DFT results

| compound | symmetry | method | theoretical band gap [eV] | experiment |
|---|---|---|---|---|
| CsPt2O3 | P-3m1 | DD-r2SCANH with spin-orbit coupling | 2.50 | - |
| TiNaKF6 | P4/nmm | DFT-HSE06 | 7.07 | - |
| Zn2Ba2KN3 | I4/mmm | DFT-r2SCAN | 0.87 | - |
| NbTa2Br2Cl5 | C2/m | DFT-HSE06 | 1.46 | - |
| InZn2AgS4 | Pmn21 | DFT-HSE06 | 2.27 | Ag0.5In0.5ZnS2 (alloy): optical gap 1.95 eV (solid solution of ZnS and AgInS2) |
| AcSiO2N | Cmc21 | DFT-HSE06 | 3.84 | - |
| InRbTe3 | P21/c | DFT-HSE06 | 1.72 | - |
| Zn3As2 | Pn-3m | HSE06 with spin-orbit coupling | 0.00 | Zn3As2 (tetragonal): band gap 0.93 eV (300 K) |